Task: estimate the PBE0 result for orthorhombic Sr₇Mg₁₆HgO₂₄ (Fmmm) (spin-restricted).
Answer: E_form -2.61 eV per atom

Task: estimate the r²SCAN result for orthorhombic PrMg₃Ni (Cmmm).
Answer: E_form -0.15 eV per atom

Task: estimate the r²SCAN result for tetragonal Zr₄PdGa (P4/mcc).
Answer: E_form -0.49 eV per atom

Q: What does r²SCAN give for tetragonal FeZn (P4/nmm)?
A: The E_form is 0.03 eV per atom.

Q: What does r²SCAN give for hexagonal Ti₂Be₃Zn (P6₃/mmc)?
A: The E_form is -0.25 eV per atom.

Q: What does r2SCANh give for monoclinic Sr₇Mg₁₆PdP₁₆ (Cm)?
A: The E_form is -1.05 eV per atom.

Q: What does r2SCAN+U give for triclinic Ba₈Ni₇SnF₃₂ (P1)?
A: The E_form is -3.26 eV per atom.

Q: What does r2SCAN+rVV10 give for tetragonal SrIrBe (P4/nmm)?
A: The E_form is -0.42 eV per atom.

Task: estimate the r²SCAN result for tetragonal Nb₅₄P (P4/mmm) (spin-restricted).
Answer: E_form -0.01 eV per atom

Task: estimate the r²SCAN result for orthorhombic Hf₃Ni₄Si₄ (Immm).
Answer: E_form -0.88 eV per atom

Task: estimate the r2SCAN+rVV10 result for orthorhombic AsS (Pbcn).
Answer: E_form -0.14 eV per atom
When AsS (β, realgar) is measured, the formation enthalpy is -31 kJ/mol (298.15 K).

Task: estimate the r²SCAN result for cubic Ru₃Pt (Pm3̄m).
Answer: E_form 0.06 eV per atom

Q: What does r²SCAN give for monoclinic Ca₃Al₂As₄ (C2/c)?
A: The E_form is -1.15 eV per atom.

Q: What does r²SCAN give for tetragonal BaPdIn₂Sn (I4mm)?
A: The E_form is -0.67 eV per atom.

Q: What does GGA-PBEsol give for hexagonal YbAgGe (P6̄2m)?
A: The E_form is -0.56 eV per atom.

Task: estimate the r2SCAN+rVV10 result for orthorhombic MgV₂O₅ (Cmcm).
Answer: E_form -2.75 eV per atom